Simulation summary

* Ga-Zn-O in the amorphous phase (Ga:Zn at. ratio 1:2), metal with a share of the trapped electrons at interstitial H (charge -1; with two electrons trapped on metals): HSE06 ΔSCF on r2SCAN geometries (remark: not checked against measurements; a learned potential made the glass; some sites may ionize in a larger cell; most sites include a lasting rearrangement of the glass; most sites are probably less stable than at charge +1) 1-sigma scatter of the Zn 2p core-electron binding energy shift (ΔCEBE) across 38 sites where the atom concerned is zinc 0.34 eV
* In-Zn-O in the amorphous phase (In:Zn at. ratio 1:3), nearest metal to an H on metal at an O vacancy holding one H (charge -1; with two electrons trapped on metals): LAK ΔSCF on r2SCAN geometries (remark: not checked against measurements; a learned potential made the glass; most sites may ionize in a larger cell; some sites aren't minima in HSE06; some sites include a lasting rearrangement of the glass; most sites are probably less stable than at charge +1) 1-sigma scatter of the Zn 2p core-electron binding energy shift (ΔCEBE) across 23 sites where the atom concerned is zinc 0.23 eV
* amorphous In-Ga-Zn-O (In:Ga:Zn = 2:2:1), metal atom (of those within 4 Å) whose 1s level changes most at interstitial H (charge +1): r2SCAN ΔSCF (remark: not checked against measurements; a learned potential made the glass; some sites include a lasting rearrangement of the glass) 1-sigma scatter of the Zn 2p core-electron binding energy shift (ΔCEBE) across 11 sites where the atom concerned is zinc 0.30 eV
* In-Zn-O in the amorphous phase (In:Zn at. ratio 5:1), metal atom (of those within 4 Å) whose 1s level changes most at an O vacancy (charge +2): HSE06 ΔSCF on r2SCAN geometries (remark: not checked against measurements; a learned potential made the glass; some sites include a lasting rearrangement of the glass) 1-sigma scatter of the Zn 2p core-electron binding energy shift (ΔCEBE) across 6 sites where the atom concerned is zinc 0.20 eV